DFT results

Formula, Symmetry, System, Method, Remark, ΔHf [eV/atom]
rhombohedral Zr2Fe3Ni, R-3m, -, GGA-PBEsol, not the ground state, -0.32
tetragonal TiNbO4, I-4m2, -, SCAN, doubtful: it includes the strain energy of another functional's geometry, -3.10
MnAl2TiO6, R3, -, HSE06 hybrid DFT, not the ground state, -2.89
hexagonal Lu3CuSiSe7, P63, -, N12, doubtful: it includes the strain energy of another functional's geometry, -1.15
tetragonal IrPt4Ni3, I4/mmm, -, r2SCAN meta-GGA, -, -0.06
monoclinic MgMn2Cl6, C2/m, -, MS-B86bl, not the ground state; doubtful: it includes the strain energy of another functional's geometry, -1.39
tetragonal In4MnPd5, P4/mmm, -, GGA-PBEsol, not the ground state, -0.45
NbMn2Ga, Fm-3m, spins ferromagnetic, AM05, doubtful: it includes the strain energy of another functional's geometry, -0.23